HISS predicts that Sr₂Mn₂OTe₂F₂ (space group I4/mmm) (same cell size and shape as Sr₂Mn₂OSe₂F₂) has a magnetic moment per atom of 0.0 μ_B/atom. r2SCAN gives MnInAl (space group Pmmm) a magnetic moment per atom of 0.0 μ_B/atom. r2SCAN predicts that MnZnS2 (space group P-4m2) has a magnetic moment per atom of 0.0 μ_B/atom. In the lab, unstrained MnFe2Si (L2_1, Fm-3m) shows a saturation moment per atom of 0.44 μB. PBEsol+SOC gives Heusler MnFe₂Si (biaxially strained by -1.6% in the (110) plane) a magnetic moment per atom of 0.7 μ_B/atom. r2SCAN+D3(BJ) gives VWS₃Se (space group P3m1) a magnetic moment per atom of 0.2 μ_B/atom. LDA+SOC gives Ti₃Mg₂ (space group R3̄m) (ε_biax = -2.4% in the (0001) plane, all other strains zero) a magnetic moment per atom of 0.3 μ_B/atom. AM05 gives Mn₂Fe₃ (space group Fmmm) (external pressure of 12 GPa) a magnetic moment per atom of 1.5 μ_B/atom. EV93 gives theta-MnN (space group I4/mmm) (uniaxial strain ∥ [110]: +3%) a magnetic moment per atom of 0.0 μ_B/atom. HLE17 gives MnFe₂Ga (space group Fm3̄m) (remark: not the ground state) a magnetic moment per atom of 1.9 μ_B/atom. r2SCAN predicts that CuCo₅ (space group P6̄2m) has a magnetic moment per atom of 1.5 μ_B/atom. LDA+U+SOC gives GdSH (space group P6₃/mmc) a magnetic moment per atom of 2.3 μ_B/atom. r2SCAN gives CrGe4 (space group Im-3m) a magnetic moment per atom of 0.5 μ_B/atom. HSE06 gives CaInVF₆ (space group P312) (uniaxial strain ∥ [0001]: -2.25%) a magnetic moment per atom of 0.2 μ_B/atom. SCAN+rVV10 predicts that Fe₇Al₂ (space group P3̄m1) (external pressure of 9 GPa) has a magnetic moment per atom of 1.8 μ_B/atom. LDA+U predicts that CsErS₂ (space group R3̄m) has a magnetic moment per atom of 0.8 μ_B/atom. r2SCAN predicts that CoPt₂ (space group Immm) has a magnetic moment per atom of 0.9 μ_B/atom. LDA gives MnGa4 (space group Im-3m) (-1% biaxial strain in the (001) plane) a magnetic moment per atom of 0.0 μ_B/atom. MS0 predicts that SnFe3Ge2 (space group P6/mmm) has a magnetic moment per atom of 1.0 μ_B/atom. HSE06 gives TaTiNi₂Ge₄ (space group P4mm) (external pressure of 10 GPa) a magnetic moment per atom of 0.2 μ_B/atom. HSE06 predicts that Ni₈Ga (space group I4/mmm) has a magnetic moment per atom of 0.6 μ_B/atom. LDA predicts that TaMnRu₂ (space group P4/mmm) has a magnetic moment per atom of 0.9 μ_B/atom. PBEsol gives CrNbHfN₃ (space group Imm2) a magnetic moment per atom of 0.3 μ_B/atom. MS-B86bl predicts that CoPd5 (space group P-62m) (+2.25% biaxial strain in the (10-10) plane) (remark: doubtful: the cells may be in different spin or electronic states, so their differences needn't come from the stated change) has a magnetic moment per atom of 0.6 μ_B/atom. N12 gives CuNiO₂ (space group C2/m) (ε_biax = +1% in the (001) plane, all other strains zero) a magnetic moment per atom of 0.2 μ_B/atom. LDA+U+SOC predicts that PbCrF6 (space group R-3) (on the lattice of PbMoF6) has a magnetic moment per atom of 0.2 μ_B/atom. PBEsol+SOC gives Fe₂InGe (space group Fm3̄m) (remark: not the ground state) a magnetic moment per atom of 0.8 μ_B/atom. HSE06 gives Fe₅In (space group P3̄m1) a magnetic moment per atom of 2.4 μ_B/atom. HSE06 gives MnAl₃ (space group Pm3̄m) (external pressure of 12 GPa) a magnetic moment per atom of 0.9 μ_B/atom. PBEsol+SOC gives LiPr₂O₃H (space group Immm) a magnetic moment per atom of 0.6 μ_B/atom. PBEsol predicts that HfRePtSe6 (space group P3m1) (on the lattice of HfZrPtSe6) has a magnetic moment per atom of 0.1 μ_B/atom. LDA gives TiMnAl2 (space group P4/mmm) a magnetic moment per atom of 0.6 μ_B/atom. AM05 predicts that OsTlCl₆ (space group R3̄m) has a magnetic moment per atom of 0.0 μ_B/atom.